DFT results

r2SCAN gives L12 Pt3Al(311) (3.5 Å film) (remark: doubtful: the cells may differ in a second way, such as a distortion that only some of them made, so their differences needn't come from the stated change) a mean distance to the nearest neighbour of 2.547 Å, a distance between the film's outermost nuclei of 2.172 Å and a shortest distance between two atoms of 2.493 Å.
r2SCAN predicts that intermetallic Y3NiIn5(10-10) (space group #189) (12.8 Å film) has a mean distance to the nearest neighbour of 2.853 Å, a distance between the film's outermost nuclei of 11.29 Å and a shortest distance between two atoms of 2.745 Å.
HSE06 gives Cs2NaFeCl6 double perovskite(110) (space group #225) (10.9 Å film) a mean distance to the nearest neighbour of 2.660 Å, a distance between the film's outermost nuclei of 10.67 Å and a shortest distance between two atoms of 2.272 Å.
r2SCAN gives the (10-10) surface of NiCuAl4 (space group P-3m1) (4.9 Å film) a mean distance to the nearest neighbour of 2.421 Å, a distance between the film's outermost nuclei of 4.516 Å and a shortest distance between two atoms of 2.365 Å.
r2SCAN predicts that the (11-20) surface of SrZnGa (space group P63/mmc) (9.1 Å film) has a mean distance to the nearest neighbour of 2.750 Å, a distance between the film's outermost nuclei of 6.700 Å and a shortest distance between two atoms of 2.457 Å.
PBEsol predicts that a thin film exposing the (100) face of gold copper silicide Au2Cu8Si (about 13 Å thick (on the ordered crystal's own axes), with Pt for the outermost Au) has a mean distance to the nearest neighbour of 2.462 Å, a height between the outermost atoms of 11.55 Å and a distance from a replaced site to the nearest atom of the rest of the film of 2.479 Å.
PBEsol gives intermetallic Co3Pt5(110) (space group #123) (3.8 Å film) a mean distance to the nearest neighbour of 2.476 Å, a distance between the film's outermost nuclei of 1.892 Å and a shortest distance between two atoms of 2.442 Å.
r2SCAN predicts that the (100) face of yttrium cobalt germanide YCo2Ge2 (space group #139) (3.9 Å film) has a mean distance to the nearest neighbour of 2.383 Å, a distance between the film's outermost nuclei of 2.778 Å and a shortest distance between two atoms of 2.320 Å.
PBEsol predicts that the (0001) surface of Fe4CoGa2 (space group R-3m) (5.8 Å film) has a mean distance to the nearest neighbour of 2.335 Å, a distance between the film's outermost nuclei of 4.520 Å and a shortest distance between two atoms of 2.260 Å.
r2SCAN gives the (001) surface of Rh4Co (space group C2/m) (16.8 Å film) a mean distance to the nearest neighbour of 2.583 Å, a distance between the film's outermost nuclei of 15.45 Å and a shortest distance between two atoms of 2.513 Å.
PBEsol predicts that intermetallic CoPt3Ni3(11-20) (space group #160) (4.0 Å film) has a mean distance to the nearest neighbour of 2.405 Å, a distance between the film's outermost nuclei of 2.681 Å and a shortest distance between two atoms of 2.210 Å.
r2SCAN gives the (100) surface of YAsO (space group Imm2) (3.9 Å film) a mean distance to the nearest neighbour of 2.308 Å, a distance between the film's outermost nuclei of 4.154 Å and a shortest distance between two atoms of 2.162 Å.
r2SCAN gives intermetallic MgSc3Pd2(110) (space group #123) (4.7 Å film) a mean distance to the nearest neighbour of 2.681 Å, a distance between the film's outermost nuclei of 2.331 Å and a shortest distance between two atoms of 2.585 Å.
r2SCAN predicts that the (100) surface of Mg2ZnN2 (space group C2/m) (13.9 Å film) has a mean distance to the nearest neighbour of 1.941 Å, a distance between the film's outermost nuclei of 13.09 Å and a shortest distance between two atoms of 1.794 Å.
r2SCAN predicts that the (100) surface of Pd6SnTe2 (space group I4mm) (8.0 Å film) has a mean distance to the nearest neighbour of 2.648 Å, a distance between the film's outermost nuclei of 7.095 Å and a shortest distance between two atoms of 2.577 Å.
r2SCAN predicts that GeC(11-20) (space group #187) (8.0 Å film) has a mean distance to the nearest neighbour of 1.799 Å, a distance between the film's outermost nuclei of 6.673 Å and a shortest distance between two atoms of 1.327 Å.
r2SCAN predicts that the (100) surface of YCo2BGe (space group I4mm) (3.7 Å film) has a mean distance to the nearest neighbour of 2.181 Å, a distance between the film's outermost nuclei of 2.602 Å and a shortest distance between two atoms of 1.910 Å.
r2SCAN gives intermetallic Ca2PdAu(010) (space group #11) (4.5 Å film) a mean distance to the nearest neighbour of 2.810 Å, a distance between the film's outermost nuclei of 2.370 Å and a shortest distance between two atoms of 2.780 Å.
PBEsol predicts that the (10-10) surface of NbMoCo4 (space group P-3m1) (8.1 Å film) has a mean distance to the nearest neighbour of 2.380 Å, a distance between the film's outermost nuclei of 6.863 Å and a shortest distance between two atoms of 2.212 Å.
r2SCAN gives Sc4AsTe4(010) (space group #12) (4.0 Å film) a mean distance to the nearest neighbour of 2.704 Å, a distance between the film's outermost nuclei of 3.379 Å and a shortest distance between two atoms of 2.557 Å.
PBEsol predicts that intermetallic Au5Ag2Al(100) (space group #55) (11.2 Å film) has a mean distance to the nearest neighbour of 2.665 Å, a distance between the film's outermost nuclei of 10.23 Å and a shortest distance between two atoms of 2.572 Å.
r2SCAN predicts that the (100) surface of MgRuGa (space group Amm2) (10.5 Å film) has a mean distance to the nearest neighbour of 2.585 Å, a distance between the film's outermost nuclei of 8.667 Å and a shortest distance between two atoms of 2.490 Å.
HSE06+D3 predicts that a 2D sheet of tin selenide SnSe2 (space group #166) (5 layers) has a mean distance to the nearest neighbour of 2.699 Å, a height between the outermost atoms of 29.15 Å and a mean spacing of the layers of 6.506 Å.
PBEsol predicts that a (001) film of Cu3Sn (about 10 Å thick, with In for the outermost Sn) has a mean distance to the nearest neighbour of 2.566 Å, a height between the outermost atoms of 8.091 Å and a distance from a replaced site to the nearest atom of the rest of the film of 2.695 Å.
r2SCAN gives the (100) surface of SrHfPt (space group P4/nmm) (7.0 Å film) a mean distance to the nearest neighbour of 2.828 Å, a distance between the film's outermost nuclei of 5.058 Å and a shortest distance between two atoms of 2.542 Å.
r2SCAN gives Ga(010) (space group #63) (4.0 Å film) a mean distance to the nearest neighbour of 2.787 Å, a distance between the film's outermost nuclei of 2.042 Å and a shortest distance between two atoms of 2.787 Å.
r2SCAN gives the (100) surface of CrPtNi3 (space group C2/m) (19.0 Å film) a mean distance to the nearest neighbour of 2.410 Å, a distance between the film's outermost nuclei of 17.52 Å and a shortest distance between two atoms of 2.270 Å.
r2SCAN gives the (11-20) surface of LiCaSn (space group P-6m2) (9.7 Å film) a mean distance to the nearest neighbour of 2.910 Å, a distance between the film's outermost nuclei of 8.004 Å and a shortest distance between two atoms of 2.731 Å.
r2SCAN gives double perovskite Sr2CuWO6(100) (5.4 Å film) a mean distance to the nearest neighbour of 1.931 Å, a distance between the film's outermost nuclei of 5.374 Å and a shortest distance between two atoms of 1.746 Å.
r2SCAN predicts that intermetallic TiAu9(010) (space group #12) (8.0 Å film) has a mean distance to the nearest neighbour of 2.789 Å, a distance between the film's outermost nuclei of 6.242 Å and a shortest distance between two atoms of 2.682 Å.
r2SCAN predicts that intermetallic MoPt2(001) (space group #71) (4.1 Å film) has a mean distance to the nearest neighbour of 2.763 Å, a distance between the film's outermost nuclei of 2.785 Å and a shortest distance between two atoms of 2.763 Å.
HSE06 predicts that the (100) surface of α-TeO2 (space group P41212) (7.3 Å film) has a mean distance to the nearest neighbour of 1.856 Å, a distance between the film's outermost nuclei of 6.607 Å and a shortest distance between two atoms of 1.811 Å.